Computed values

DFT-r2SCAN run on (10-14) alpha-LiAlO2 surface finished: surface energy γ = 1.12 J/m²